Calculated properties

r²SCAN shifted to the HSE06 gap run on Na₂RuH₆ (Cmcm, no. 63) finished: long-wavelength index of refraction = 2.17, ion-clamped dielectric constant = 4.72, RI at 589 nm = 2.30, Δn (long-wavelength limit) = 0.168, double refraction for 589 nm light = 0.242, threshold energy for direct absorption of 1 per micrometer = 2.43 eV
r²SCAN+rVV10 run on Sr4As (Pm-3m) finished: ω_p = 1.51 eV, square root of the mean-square Fermi velocity = 2.63 ×10⁵ m/s, ρλ = 64.2 ×10⁻¹⁶ Ω m², transport spin polarization P_t = -30 %